DFT results

Crystal & Space group & Functional & Result \\
\hline
Ag2Au4In3 & C2/m & DFT-r2SCAN & shear modulus 18.5 GPa; Young's modulus 51.8 GPa; Poisson ratio 0.40; density 12.4 g/cm³; hydrostatic bulk modulus 83.0 GPa; universal anisotropy index 4.0 \\
CuLaPt$_4$ & P-6m2 & DFT-r2SCAN & bulk modulus 179 GPa \\